Computed values

1. Ir(111)-(2×2) with 0.25 ML of O in fcc sites, surface Ir atom (bonded to H and 9 Ir, and to Si of the adsorbate; 1.1 Å below the adsorbate-free surface's top heavy atom) beside reacted SiH3(NMe2) (split into C2H7NSi (on Ir and O), H (on Ir) and OH (with O from the slab, with no bond to the surface)), adsorption density 0.98 nm⁻²: r2SCAN ΔSCF on r2SCAN+rVV10 geometries (remark: its lab check passed, but had no case like this; other products may be lower) Ir 4f7/2 BE (vs. EF, one-point calibration to experiment) 60.43 eV, binding energy offset of the iridium 4f7/2 photoemission peak from the substrate's own peak -0.38 eV, Ir 4f7/2 initial-state shift vs. the substrate line -0.63 eV, screening component of the substrate-referenced iridium 4f7/2 binding-energy shift 0.25 eV